First-principles data

HSE06@PBE run on K₃AuGe₄ (100) surface (Pmmn), thickness t = 16.4 Å finished: computed lowest direct band-gap energy E_dir = 0.703 eV
HSEsol run on BiSbS3 (C2/m), sheet, 1 layer finished: IP = 6.63 eV
LDA run on TaNb₂AsP₂ (Cm), sulfur incorporated on the phosphorus sublattice (site 3 of 4), substituted fraction x = 1/12 (remark: doubtful: it includes the strain energy of another functional's geometry) finished: ΔE_sub = -0.66 eV
PBEsol run on YLuSc2O6 (R3) finished: Hill shear modulus = 73.99 GPa, E_Hill = 193.5 GPa, elastic stiffness coefficient c11 = 298.8 GPa, elastic stiffness coefficient c12 = 149.7 GPa, elastic stiffness coefficient c13 = 109.2 GPa, elastic stiffness coefficient c33 = 212.3 GPa
r2SCAN run on Pt2Si3 (P63/mmc), (0001) surface, 18.1 Å film finished: surface formation energy = 1.28 J m-2
PBE run on β-Co finished: total magnetic moment per atom = 1.63 μ_B/atom [observed: saturation moment per atom 1.7 μB (fcc, approximate value)]
SCAN run on TeSe (P4/mmm), (110) surface, 17.2 Å film finished: computed bandgap = 0.00 eV [observed: bulk Se0.5Te0.5 (alloy, P3121): optical gap 0.75 eV (approximate, nominal composition, optical absorption)]
PBE run on Hf2ZrCN2 (Imm2), neutral C vacancy, 30-atom cell, from the pure elements finished: formation energy = 1.91 eV
SevenNet-0+D3(BJ) (machine-learned potential) run on In2Al3Sb2As3 (Cm), Sn substituting for Sb (next to 1 Al and 3 In), 1 in 6 finished: ΔE_sub = 0.37 eV
r2SCAN run on In2AsSb (P3m1), Bi substituting for Sb (site 1 of 3), 1 in 9 finished: ΔE_sub = 0.44 eV
PBE run on Ba₂SnTiO₆ (P4mm), chlorine incorporated on the oxygen sublattice (next to 2 Sn), substituted fraction x = 1/24 finished: lattice parameter a = 5.786 Å, lattice parameter c = 4.476 Å, doped-site bond distance d_avg, averaged over the 2 nearest neighbours = 2.481 Å, lattice volume change on a per-atom basis = 6.323 %
PW91 run on Cs2CdHgCl6 (Fm-3m) finished: computed bandgap = 0.49 eV
PBEsol run on NaCl-type LaP (remark: doubtful: it includes the strain energy of another functional's geometry) finished: E_form = -1.56 eV/atom [observed: formation enthalpy -72.2 kcal/mol, or -1.57 eV/atom (NaCl type)]
r2SCAN run on ordered Ge₀.₅Si₀.₅O₂ (P2) finished: static k value = 5.2
PBE run on In₃Al₂BN₆ (P31m) finished: hole eff. mass (directional harmonic avg.) = 0.359 m0, Hill shear modulus = 72.71 GPa, E_Hill = 189.2 GPa, largest normal-mode wavenumber at the simulation cell's Brillouin-zone center = 892.8 cm-1, Poisson's ratio (Voigt–Reuss–Hill average) = 0.301, longitudinal sound velocity vl (polycrystalline) = 6.787 km/s
PBEsol run on CsCl-type TiFe (110) surface, thickness t = 12.4 Å finished: electron work function = 4.51 eV
PBE0 run on Na₄AgCl₃Br₂ (Immm) finished: computed bandgap = 5.02 eV
PET-OMAD-S+D3(BJ) (machine-learned potential) run on Sc₂GaN₃ (I4/mmm) finished: E_form = -1.54 eV/atom
PBE+D3(BJ) run on ordered Hf₀.₅Zr₀.₅SeTe (P2/m) finished: lattice parameter a = 6.409 Å, b lattice parameter = 3.791 Å, lattice parameter c = 6.580 Å, mass density = 7.098 g/cm3, mean nearest-neighbour distance = 2.741 Å, angle between the a and c axes of the conventional cell = 92.39 °
PBEsol run on TiNbCN (I4̄m2), neutral nitrogen monovacancy (next to 2 Nb and 4 Ti), 32 atoms/cell finished: average nearest-neighbor outward relaxation at the defect site = 0.070 Å, largest host-atom relaxation distance = 0.098 Å
r2SCAN run on CuInO₂ (112̄0) surface (R3m), thickness t = 3.4 Å finished: IP = 5.14 eV
LDA run on ordered Cd₀.₅Hg₀.₅Te (R3m) (remark: doubtful: it includes the strain energy of another functional's geometry) finished: E_form = -0.21 eV/atom
PBEsol run on LaCu₂ (101̄1) surface (P6/mmm), thickness t = 10.5 Å finished: average DOS within approximately ±0.2 eV of the Fermi level = 0.804 states/eV per atom
PBE run on Fe₃Co₂Ni (P4/mmm) finished: total magnetic moment per atom = 2.08 μ_B/atom